Computed values

We ran r2SCAN+rVV10 on melt-quenched amorphous Si33Te67 (remark: a learned potential made the glass) and found that its material density is 4.340 g/cc, its Young's modulus is 16.5 GPa, its ⟨CN⟩ is 2.67, its average bond length is 2.542 Å and its formation energy per atom (E_form) is 0.0188 eV atom⁻¹. When melt-quenched amorphous Si26As43Te31 is calculated with r2SCAN+rVV10 (remark: a learned potential made the glass), the material density is 4.408 g/cc, the Young's modulus is 24.8 GPa, the ⟨CN⟩ is 2.96, the average bond length is 2.489 Å and the formation energy per atom (E_form) is 0.0590 eV atom⁻¹. We ran r2SCAN+rVV10 on melt-quenched amorphous 59La2O3·41Nb2O5 (remark: a learned potential made the glass) and found that its material density is 5.630 g/cc, its Young's modulus is 72.9 GPa, its average cation coordination number is 6.58, its average bond length is 2.314 Å and its formation energy per atom (E_form) is -3.43 eV atom⁻¹. We ran r²SCAN on amorphous Zr74Si26 (remark: a learned potential made the glass) and found that its material density is 5.991 g/cc, its ⟨CN⟩ is 12.0, its average bond length is 3.101 Å and its formation energy per atom (E_form) is -0.420 eV atom⁻¹. We ran a learned potential on amorphous As41Ge18S35.3Te5.7 and found that its mass density ρm is 3.729 g/cc, its number of atoms per unit volume is 35.97 atoms/nm³ and its ⟨r⟩ is 2.779. When melt-quenched amorphous As36Te39Se25 is calculated with r2SCAN+rVV10 (remark: a learned potential made the glass), the material density is 5.111 g/cc, the Young's modulus is 18.5 GPa, the ⟨CN⟩ is 2.40, the average bond length is 2.580 Å and the formation energy per atom (E_form) is 0.0582 eV atom⁻¹. We ran r²SCAN on a-Fe39Co38P23 (remark: a learned potential made the glass) and found that its material density is 7.504 g/cc, its ⟨CN⟩ is 12.1, its average bond length is 2.525 Å and its formation energy per atom (E_form) is -0.158 eV atom⁻¹. When melt-quenched amorphous Ge8Te9S83 is calculated with r2SCAN+rVV10 (remark: a learned potential made the glass), the material density is 2.636 g/cc, the Young's modulus is 12.6 GPa, the ⟨CN⟩ is 2.18, the average bond length is 2.188 Å and the formation energy per atom (E_form) is 0.0207 eV atom⁻¹. We ran r2SCAN+rVV10 on melt-quenched amorphous Al0.44Y0.23Hf0.19Si0.14O1.473N0.128 (remark: a learned potential made the glass) and found that its material density is 4.943 g/cc, its Young's modulus is 131 GPa, its average cation coordination number is 5.16, its average bond length is 2.010 Å and its formation energy per atom (E_form) is -3.27 eV atom⁻¹. When melt-quenched amorphous 76ZrO2·24MgO is calculated with r2SCAN+rVV10 (remark: a learned potential made the glass), the material density is 5.092 g/cc, the Young's modulus is 136 GPa, the average cation coordination number is 6.11, the average bond length is 2.110 Å and the formation energy per atom (E_form) is -3.52 eV atom⁻¹. When melt-quenched amorphous 83.7SiO2·16.3B2O3 is calculated with r2SCAN+rVV10 (remark: a learned potential made the glass), the material density is 2.117 g/cc, the Young's modulus is 51.8 GPa, the average cation coordination number is 3.71, the average bond length is 1.562 Å and the formation energy per atom (E_form) is -2.86 eV atom⁻¹. We ran r2SCAN+rVV10 on melt-quenched amorphous Ge21Sb10Te9Se60 (remark: a learned potential made the glass) and found that its material density is 4.566 g/cc, its Young's modulus is 15.2 GPa, its ⟨CN⟩ is 2.54, its average bond length is 2.471 Å and its formation energy per atom (E_form) is -0.161 eV atom⁻¹.